{"formula": "orthorhombic Zr2TiCo6P6", "sg": "Fmmm, #69", "xc": "optPBE-vdW", "remark": "doubtful: it includes the strain energy of another functional's geometry", "enthalpy of mixing ΔH_mix from the I4/mmm end members ZrCo2P2 and TiCo2P2 [meV/atom]": 3.611}